Simulation summary

Bi3Tl2LiSe6 (C2/m, #12), under biaxial strain of -0.75% in the (010) plane by HSE06@PBE => theoretical Eg (direct) 1.074 eV
WVN2Se2 (P4/mmm, #123), under biaxial strain of +1.5% in the (001) plane by PBE+D3(BJ) => max. atomic spin moment ms 1.042 Bohr magnetons, elastic strain energy 11.04 meV atom⁻¹, half-trace of the in-plane stress tensor (compression negative) 8.256 GPa